Compound & Case & Theory & Remark & Result \\
\hline
loss of one H atom from adsorbed CH3CH2CH2 to the Pt(111) surface, leaving CH3CHCH2* and H* & - & RPBE//rev-vdW-DF2 & - & transition-state energy relative to the adsorbed reactant 0.78 eV \\
NH3(ads) → NH2(ads) + H(ads) on Me-amd-precovered (2.5 nm⁻²) Rh(111) & 1.57 nm² cell, Me-amd: N,N'-dimethylacetamidinate & optB88-vdW//rev-vdW-DF2 & the same calculation in rev-vdW-DF2 missed its lab check on clean surfaces' barriers & transition-state energy relative to the adsorbed reactant 1.29 eV; Ea of the reverse step, with the products adsorbed apart as the reference 1.24 eV; transition-state energy relative to the gas-phase reactant 0.42 eV \\
reaction Ru(acac)3* → Ru(CH3C(O)CC(CH3)O)(acac)2* + H* on Al-terminated RuAl(100) precovered with 1.9 CH3CH(CH2)CH3 per nm² & 1.61 nm² cell, acac: acetylacetonate & r2SCAN+rVV10//rev-vdW-DF2 & the same calculation in rev-vdW-DF2 missed its lab check on clean surfaces' barriers & transition-state energy relative to the adsorbed reactant 2.36 eV; ΔΔE_TS (covered − clean, each vs. gas phase) -0.15 eV \\
reaction Co(iPr-amd)2* → Co(CH3CH(CH2)NC(CH3)NCH(CH3)CH3)(iPr-amd)* + H* on Co/Si-terminated CoSi(100) precovered with 14.1 Si per nm² & 1.56 nm² cell, iPr-amd: N,N'-diisopropylacetamidinate & r2SCAN+rVV10//rev-vdW-DF2 & the same calculation in rev-vdW-DF2 missed its lab check on clean surfaces' barriers; the surface itself rearranges; DFT didn't follow the whole path; the slab's lower magnetic state isn't used; may be bound too weakly, as this method favours another spin & transition-state energy relative to the adsorbed reactant 2.29 eV; transition-state energy relative to the gas-phase reactant 0.61 eV \\
the reaction Al(C2H5)(Cp)* → Al(C2H5)* + (Cp)* on Al-terminated Ni2Al3(10-11) & - & rev-vdW-DF2 & this method missed its lab check; an adsorbate's ring lies on the surface, and has nearly left its metal; the saddle has no imaginary mode on a rigid slab & transition-state energy relative to the adsorbed reactant 0.01 eV \\
H2(ads) → 2 H(ads) on Al/Ir-terminated IrAl(110), H precoverage 11.7 nm⁻² & surface cell area 1.02 nm² & optB88-vdW//rev-vdW-DF2 & the same calculation in rev-vdW-DF2 missed its lab check on clean surfaces' barriers & transition-state energy relative to the adsorbed reactant 1.08 eV; Ea of the reverse step, with the products adsorbed apart as the reference 1.80 eV; transition-state energy relative to the gas-phase reactant 1.01 eV \\
reaction Ti(N(CH3)2)3(Cp)* → Ti(CH3NCH2)(N(CH3)2)2(Cp)* + H* on Si-terminated C54-TiSi2(111) precovered with 4.4 I per nm² & surface cell area 1.82 nm² & optB88-vdW//rev-vdW-DF2 & the same calculation in rev-vdW-DF2 missed its lab check on clean surfaces' barriers & transition-state energy relative to the adsorbed reactant 0.62 eV; transition-state energy relative to the gas-phase reactant -0.19 eV \\
the reaction Mo(CH2CHCHCH2)3* → Mo(CH2CHCHCH2)2(CH2CHCCH2)* + H* on Mo(110) precovered with 1.7 CH2CHCHCH2 per nm² & 1.75 nm² cell & RPBE//rev-vdW-DF2 & - & transition-state energy relative to the adsorbed reactant 0.70 eV \\
reaction AlH2(hfac)* → AlH2* + hfac* on Al/Cu-terminated θ-CuAl2(101) & hfac: hexafluoroacetylacetonate & optB88-vdW//rev-vdW-DF2 & the same calculation in rev-vdW-DF2 missed its lab check; the saddle has no imaginary mode on a rigid slab; the surface itself rearranges; the barrier may be too low, as DFT didn't follow the whole path; DFT didn't follow the whole path & transition-state energy relative to the adsorbed reactant 1.34 eV; transition-state energy relative to the gas-phase reactant -0.83 eV \\
the reaction SiBrN(CH3)2* → SiN(CH3)2* + Br* on Si-terminated Mo5Si3(110) & - & optB88-vdW//rev-vdW-DF2 & the same calculation in rev-vdW-DF2 missed its lab check & transition-state energy relative to the adsorbed reactant 0.37 eV \\
reaction Ru(tmm)(CO)3* → Ru(CH2C(CH)CH2)(CO)3* + H* on Ru(10-15) precovered with 11.8 H per nm² & 1.69 nm² cell, tmm: trimethylenemethane & RPBE//rev-vdW-DF2 & a ligand is bound by another atom than usual & transition-state energy relative to the adsorbed reactant 1.08 eV \\
loss of one O atom from adsorbed IrO(CH2CHCH2) to the Ir(100) surface, leaving Ir(CH2CHCH2)* and O* & - & r2SCAN+rVV10//rev-vdW-DF2 & the same calculation in rev-vdW-DF2 missed its lab check & transition-state energy relative to the adsorbed reactant 0.72 eV \\
CH3CHNCH3* → CH3CNCH3* + H* step on the (001) face of Al/Cu-terminated η2-CuAl, indexed with b < c < a & - & RPBE//rev-vdW-DF2 & - & transition-state energy relative to the adsorbed reactant 0.42 eV; transition-state energy relative to the gas-phase reactant -0.37 eV \\
reaction Al(CH3)3* → Al(CH3)2* + CH3* on Al/Ni-terminated NiAl(110) precovered with 2.4 dmap per nm² & 1.64 nm² cell, dmap: 1-dimethylamino-2-propoxide & rev-vdW-DF2 & this method missed its lab check on clean surfaces' barriers; the layer has a lower arrangement that the search missed; the saddle has no imaginary mode on a rigid slab & transition-state energy relative to the adsorbed reactant 0.26 eV \\
SiHI3(ads) → SiHI2(ads) + I(ads) on Ni-terminated δ-Ni2Si(100) (axes b < a < c), Si-precovered at 15.3 nm⁻² & surface cell area 1.05 nm² & r2SCAN+rVV10//rev-vdW-DF2 & the same calculation in rev-vdW-DF2 missed its lab check on clean surfaces' barriers & transition-state energy relative to the adsorbed reactant 0.45 eV; Ea of the reverse step, with the products adsorbed apart as the reference 1.49 eV; transition-state energy relative to the gas-phase reactant -0.29 eV \\
the reaction SiH2I2* → SiHI2* + H* on Si-terminated Mo3Si(110) precovered with 17.0 O per nm² & 1.35 nm² cell & r2SCAN+rVV10//rev-vdW-DF2 & the same calculation in rev-vdW-DF2 missed its lab check on clean surfaces' barriers; the surface itself rearranges; the layer rearranges into a lower form than its reference; it may split as it lands; the layer has a lower arrangement that the search missed; the barrier may be too high, as the path starts above the reactants' lowest state; the saddle has no imaginary mode on a rigid slab; counts from the reactant's rearranged layer; the top may be too high, as its layer is in a higher form than the reactant's; the search may have missed a lower arrangement of the layer; may include a further rebuilding of the surface; the saddle is mainly another motion than the bond's breaking & transition-state energy relative to the adsorbed reactant 1.42 eV \\
reaction Al(C2H5)3* → Al(C2H5)2* + C2H5* on the Al/Sc termination of Al3Sc(111) precovered by N(CH3)2 at 3.4 per nm² & surface cell area 1.16 nm² & r2SCAN+rVV10//rev-vdW-DF2 & the same calculation in rev-vdW-DF2 missed its lab check on clean surfaces' barriers; the layer rearranges into a higher form than its reference, and a lower one may exist & transition-state energy relative to the adsorbed reactant 0.68 eV \\
decomposition of adsorbed MoO2Br2 to adsorbed MoOBr2 and adsorbed O on silicon-terminated tetragonal MoSi2(112) with 16.9 extra silicon atoms preadsorbed per square nanometer & surface cell area 1.24 nm² & optB88-vdW//rev-vdW-DF2 & the same calculation in rev-vdW-DF2 missed its lab check on clean surfaces' barriers; the surface itself rearranges; the layer rearranges into a lower form than its reference; the layer has a lower arrangement that the search missed; the barrier may be too high, as the path starts above the reactants' lowest state; counts from the reactant's rearranged layer; the top may be too high, as its layer is in a higher form than the reactant's & transition-state energy relative to the adsorbed reactant 0.54 eV \\
reaction Ni(Me-amd)2* → Ni(CH3NC(CH3)NCH2)(Me-amd)* + H* on Ni(111) & Me-amd: N,N'-dimethylacetamidinate & optB88-vdW//rev-vdW-DF2 & the same calculation in rev-vdW-DF2 missed its lab check & transition-state energy relative to the adsorbed reactant 0.70 eV; transition-state energy relative to the gas-phase reactant -2.67 eV \\
dissociation of adsorbed AlH(CH3)2 into adsorbed Al(CH3)2 and H on the Br-covered, Al-terminated Al3Ti(110) surface (8.6 Br nm⁻²) & surface cell area 1.4 nm² & optB88-vdW//rev-vdW-DF2 & the same calculation in rev-vdW-DF2 missed its lab check on clean surfaces' barriers; the surface itself rearranges; the layer rearranges into a lower form than its reference; an adsorbed state may be short-lived; the layer has a lower arrangement that the search missed; counts from the reactant's rearranged layer; may include a further rebuilding of the surface; a lower path, on which other bonds change too, may exist & transition-state energy relative to the adsorbed reactant 0.40 eV \\
reaction SiH3N(CH3)2* → N(CH3)2* + SiH3* on Ni/Si-terminated NiSi(111) precovered with 1.9 dmap per nm² & 1.54 nm² cell, dmap: 1-dimethylamino-2-propoxide & rev-vdW-DF2 & this method missed its lab check on clean surfaces' barriers; an adsorbed state may be short-lived; the layer has a lower arrangement that the search missed & transition-state energy relative to the adsorbed reactant 0.37 eV \\
reaction HfCpCl3* → HfCpCl2* + Cl* on Hf/N-terminated HfN(100) & - & optB88-vdW//rev-vdW-DF2 & the same calculation in rev-vdW-DF2 missed its lab check & transition-state energy relative to the adsorbed reactant 0.30 eV; transition-state energy relative to the gas-phase reactant -3.37 eV \\
the reaction SiCl4* → SiCl3* + Cl* on Si-terminated tetragonal WSi2(112) precovered with 2.4 O per nm² & 1.24 nm² cell & r2SCAN+rVV10//rev-vdW-DF2 & the same calculation in rev-vdW-DF2 missed its lab check on clean surfaces' barriers; the layer rearranges into a lower form than its reference; the layer has a lower arrangement that the search missed; counts from the reactant's rearranged layer; the top may be too high, as its layer is in a higher form than the reactant's & transition-state energy relative to the adsorbed reactant 1.02 eV \\
the reaction Al(CH3)2Cl* → Al(CH3)Cl* + CH3* on Al-terminated Al3Ta(110) precovered with 8.6 CH3 per nm² & 1.4 nm² cell & RPBE//rev-vdW-DF2 & the layer has a lower arrangement that the search missed; the layer rearranges into a higher form than its reference, and a lower one may exist; the reactant is unbound in this method, so this means little & transition-state energy relative to the adsorbed reactant 4.44 eV \\
COOH* → CO2* + H* on the Al-terminated D0₂₃ ZrAl3(110) surface & - & r2SCAN+rVV10//rev-vdW-DF2 & the same calculation in rev-vdW-DF2 missed its lab check & transition-state energy relative to the adsorbed reactant 1.36 eV \\
dissociation of adsorbed SiCl2CH3 to adsorbed CH3 and SiCl2 on Sc/Si-terminated ScSi(010) (c < a < b setting) & - & RPBE//rev-vdW-DF2 & only an estimate, as no saddle converged & transition-state energy relative to the adsorbed reactant 0.82 eV \\
the reaction Al(C2H5)2(EtCp)* → Al(C2H5)2* + (EtCp)* on Al/Co-terminated CoAl(110) & - & RPBE//rev-vdW-DF2 & an adsorbate's ring lies on the surface, and has nearly left its metal; may include the slab's own magnetism & transition-state energy relative to the adsorbed reactant 0.19 eV \\
CH2C(CH)N(ads) → CHC(CH)N(ads) + H(ads) on CoSi2(110) with mixed Co/Si termination & - & rev-vdW-DF2 & this method missed its lab check & transition-state energy relative to the adsorbed reactant 0.62 eV \\